Computed values

Calculations on the removal of one surface atom as GeF(g) on initially bare Si0.5Ge0.5(100), with buckled dimers (p(2×2)), after adsorbing 16.3 F per nm² (1.23 nm² cell) with rev-vdW-DF2//r2SCAN+rVV10 (remark: not checked against measurements; a rebuilt layer, which a real surface needn't reach; an upper bound; one random arrangement of the alloy) yield a removal energy (at the easiest site found, with any ligands taken from the surface) of 2.99 eV.